Simulation summary

| crystal | symmetry | system | functional | remark | result |
|---|---|---|---|---|---|
| *CH2C(CH2)O → *CH2C(CH)O + *H over Cu(111) | - | - | r²SCAN+rVV10//rev-vdW-DF2 | not checked against measurements | ΔEr (each adsorbed species calculated separately) 0.95 eV |
| gaseous Ga(acac) | - | name: (acetylacetonato)gallium | B2GP-PLYP-D3(BJ)//ωB97X-D3(BJ) | not checked against measurements | ionisation energy (vertical) 8.53 eV; adiabatic IE 7.85 eV; adiabatic electron affinity Eea 0.16 eV; vertical detachment energy (VDE) of the anion 0.48 eV |
| LaPt2B | P6_222 | relaxed using the r2SCAN functional | PBEsol + Boltzmann transport with a constant relaxation time | the same calculation in r2SCAN missed its lab check on Hall coefficients for a constant mean free path; a component's sign depends on the scattering that is assumed | weak-field ordinary Hall coefficient at 295 K with the magnetic field along the a axis -3.95 ×10⁻¹⁰ m³/C; ordinary part of the weak-field Hall coefficient at 295 K for H//c (RH < 0 if electron-like) -23.2 ×10⁻¹⁰ m³/C; direction-averaged ordinary low-field Hall coefficient RH at 295 K (negative for electrons) -10.4 ×10⁻¹⁰ m³/C |
| (0001) surface of graphite | - | one impact of a neutral 5 eV Ar atom, polar angle of incidence 45°, impact parameters of 1.42 Å and 0.43 Å with respect to two first-layer C atoms, surface temperature 0 K, depth counted downward from the top host atom | r²SCAN molecular dynamics | the total energy wasn't well conserved; one trajectory, not a mean | total kinetic energy of the slab atoms after 98.8 fs 1.03 eV; total kinetic energy of the slab atoms after 117 fs 0.80 eV; total kinetic energy of the slab atoms after 135.2 fs 0.82 eV; total kinetic energy of the slab atoms after 153.3 fs 1.09 eV; total kinetic energy of the slab atoms after 171.5 fs 1.38 eV; total kinetic energy of the slab atoms after 213.1 fs 1.38 eV |